{"compound": "bare Ru(0001)", "system": "reaction Hf(OtBu)4 → C16H35HfO4* + H* (by C-H scission; Hf(OtBu)4 = tetrakis(tert-butoxo)hafnium) at a full inhibitor layer of (dimethylamino)trimethylsilane (bound by SiMe3(NMe2) → SiC5H14N* + ½ H2; 1.9 per nm²), 1.57 nm² cell", "method": "rev-vdW-DF2//r2SCAN+rVV10", "remark": "not checked against measurements; the inhibitors move aside, over an unknown barrier", "reaction energy with the products still adsorbed, referenced to the separated reactants [eV]": -0.07}